| Crystal | Symmetry | Functional | Result |
|---|---|---|---|
| Fe3Sn | I4/mmm | r2SCAN | permittivity at 633 nm (ε1) -3.7; permittivity at 633 nm (ε2) 13 |
| C6H9ClCuN2O4 | P-1 | r2SCAN+rVV10 | mean Bader charge (N) -1.29 e; mean Bader charge (H) 0.34 e; mean Bader charge (Cu) 1.15 e; mean Bader charge (C) 0.66 e; mean Bader charge (O) -1.24 e; mean Bader charge (Cl) -0.63 e |